First-principles data

## YTaO4 (space group P-4m2)
GW (G0W0@PBE) results
calculated band gap: 3.76 eV
measured: YTaO4 (phase not stated): optical gap 5.2 eV (luminescence excitation spectrum)

## W₂Mo₂S₃Se₅ (space group P3m1)
HSE06@PBE results
calculated band gap: 1.07 eV

## h-BN (space group P6₃/mmc), uniaxial [0001] strain of +1%
optB88-vdW results
calculated band gap: 3.42 eV
measured: unstrained BN (hexagonal, P63/mmc): band gap 6.4 eV (approximate)

## CrMoN₂ (space group P3̄m1), uniaxial [11̄00] strain of +2.25%
DFT (LDA) results
calculated band gap: 0.00 eV